Calculated properties

1. Sc₂ZrN₂ (R-3m): r2SCAN meta-GGA spectral width of the indefinite-permittivity range 0.00 eV, interband ε2 averaged over 800–2500 nm 41
2. ordered Ba₀.₅Ca₀.₅F₂ (I4₁/amd): HSE06 hybrid DFT calculated direct gap Eg^dir 8.97 eV, bandgap calculated with spin–orbit coupling (SOC) 8.73 eV